First-principles data

Crystal & Space group & Functional & Remark & Formation enthalpy [eV/atom] \\
\hline
Au$_{4}$NpLaGe$_{4}$ & Cmmm & DFT (r2SCAN) & - & -0.26 \\
ordered Mn$_{2}$Ga$_{0.5}$Al$_{2.5}$ & C2/m & DFT (r2SCAN) & - & -0.23 \\
CoTi$_{3}$Zr$_{3}$Se$_{2}$ & P$\bar{6}$2m & DFT (r2SCAN) & - & -0.80 \\
MnIr4 & I4/m & hybrid DFT (HSE06) & not the ground state; doubtful: it includes the strain energy of another functional's geometry & -0.15 \\
ScAlTe3 & R-3 & SCAN+rVV10 & - & -0.83 \\
Al$_{10}$Ga$_{2}$As$_{3}$P$_{5}$Sb$_{4}$ & Cm & DFT-PBEsol & - & -0.29 \\
LaAg8Zn4 & I4/mmm & DFT (LDA) & doubtful: it includes the strain energy of another functional's geometry & -0.14 \\
orthorhombic InLaO$_{3}$ & Pnma & PBEsol+D3 & doubtful: it includes the strain energy of another functional's geometry & -2.68 \\
FMoO4P & C2/c & rMS-RPBEl & doubtful: it includes the strain energy of another functional's geometry & -1.94 \\
ZnLaSi & I$\bar{4}$m2 & MACE-MPA-0 (machine-learned potential) & - & -0.64 \\
ordered MgAl$_{0.5}$In$_{1.5}$Te$_{4}$ & C2 & hybrid DFT (HSE06) & - & -0.63 \\
In$_{5}$AgMg$_{4}$ & P4/mmm & hybrid DFT (HSE06) & doubtful: it includes the strain energy of another functional's geometry & -0.10 \\
Rb$_{2}$SbSnH & P2$_{1}$/m & PET-OMat-S (machine-learned potential) & - & -0.32 \\
AgCd2GaTe4 & Pm & hybrid DFT (HSE06) & - & -0.42 \\
Cu$_{8}$NiCoPt$_{4}$ & P2/m & DFT (r2SCAN) & - & -0.05 \\
ordered Sr$_{3}$In$_{0.5}$Al$_{0.5}$ & I4/mmm & DFT (LDA) & doubtful: it includes the strain energy of another functional's geometry & -0.14 \\